HSE06 run on tetragonal CuAgGaBO4 in I-4, tetragonal finished: cell volume per atom = 10 Å³ per atom
r2SCAN+rVV10 run on tetragonal intermetallic Pd2PtAu in P4/mmm, tetragonal finished: cell volume per atom = 16 Å³ per atom
r2SCAN+D3(BJ) run on trigonal Zn3Ga3Te2SeI3 in P31m, trigonal finished: formation energy per atom = -0.5 eV atom⁻¹
r2SCAN+D3(BJ) run on rhombohedral CNH6F in R3m, rhombohedral (remark: doubtful) finished: cell parameter along the c axis = 13.03 angstrom
MS0 run on rhombohedral SnCd3SSe3 in R3m, rhombohedral, with the lattice vectors of SnGe3SSe3 finished: electronic DOS in a window of about ±0.2 eV centered on the Fermi energy = 0.114 states/eV per atom
SevenNet-l3i5 (machine-learned potential) run on orthorhombic intermetallic TiPd3Au2 in Cmmm, orthorhombic finished: bulk modulus B0 = 138 GPa
MS-PBEl run on trigonal HfTaSi2C4 in P3m1, trigonal finished: formation energy per atom = 0.0 eV atom⁻¹
PBEsol run on CaAuSb in P63mc, -2.4% uniaxial strain along [1-100] finished: lowest ω_opt(Γ) (< 0 if imaginary) = 51.03 cm⁻¹
PBEsol run on hexagonal Ca3BPO3 in P63/mmc, hexagonal finished: formation energy per atom = -2.4 eV atom⁻¹
PET-OMat-S (machine-learned potential) run on rhombohedral ordered In0.5Al0.5N in R3m, rhombohedral, (10-10)-plane biaxial strain: +0.8% finished: κl,avg (300 K) = 69.57 W m-1 K-1, κph(300 K) perpendicular to the c axis = 75.34 W m-1 K-1, c-axis κ_lat at room temperature = 58.02 W m-1 K-1, average lattice thermal conductivity of the isotopically pure crystal at room temperature = 70.30 W m-1 K-1
PBEsol run on MgSc2Ir in P4/mmm, on the lattice of MgSc2Ni (remark: doubtful) finished: mean Fermi velocity ⟨vF⟩ = 2.467 10⁵ m/s
r²SCAN run on AgCu5 in P4/mmm, +1.5% uniaxial strain along [110] finished: cell volume per atom = 12 Å³ per atom